## NaTi2CP (space group P4mm)
PET-OMAD-S (machine-learned potential) results
G_VRH: 20.23 GPa
Young's modulus (Voigt–Reuss–Hill average): 53.14 GPa
C11: 126.2 GPa
C12: 73.20 GPa
C13: 17.28 GPa
C33: 44.96 GPa

## TaNb4CN4 (space group P3m1)
PET-OMAD-S (machine-learned potential) results
G_VRH: 178.5 GPa
Young's modulus (Voigt–Reuss–Hill average): 445.1 GPa
C11: 508.2 GPa
C12: 167.9 GPa
C13: 157.3 GPa
C33: 672.3 GPa

## ordered AlSe0.5S0.5 (space group R3m)
PET-OMat-S+D3(BJ) (machine-learned potential) results
G_VRH: 20.15 GPa
Young's modulus (Voigt–Reuss–Hill average): 49.98 GPa
C11: 100.3 GPa
C12: 28.88 GPa
C13: 8.91 GPa
C33: 36.59 GPa

## simple cubic Sb
PET-MAD-S 1.6 (machine-learned potential) results
G_VRH: 25.93 GPa
Young's modulus (Voigt–Reuss–Hill average): 66.85 GPa
C11: 128.4 GPa
C12: 15.02 GPa
C44: 14.42 GPa
Voigt-Reuss-Hill Poisson ratio ν_VRH: 0.289
measured: Sb (R-3m): shear modulus 19.61 GPa (polycrystal, 298 K), Young's modulus 80 GPa (293 K), Poisson's ratio 0.33 (293 K)

## ZrSi2C3 (space group I-4m2)
PET-OMat-S (machine-learned potential) results
G_VRH: 60.14 GPa
Young's modulus (Voigt–Reuss–Hill average): 161.9 GPa
C11: 355.9 GPa
C12: 43.13 GPa
C13: 121.5 GPa
C33: 297.3 GPa

## ordered ZnS0.5Se0.5 (space group R3m)
PBE+D3 results
G_VRH: 24.26 GPa
Young's modulus (Voigt–Reuss–Hill average): 65.01 GPa
C11: 110.9 GPa
C12: 51.36 GPa
C13: 42.53 GPa

## PbSrHf2O6 (space group P4/mmm)
SevenNet-0 (machine-learned potential) results
G_VRH: 87.36 GPa
Young's modulus (Voigt–Reuss–Hill average): 223.2 GPa
C11: 323.8 GPa
C12: 89.48 GPa
C13: 88.97 GPa
C33: 322.8 GPa

## Y2TaNbO8 (space group C2)
MACE-MPA-0 (machine-learned potential) results
G_VRH: 62.58 GPa
Young's modulus (Voigt–Reuss–Hill average): 163.6 GPa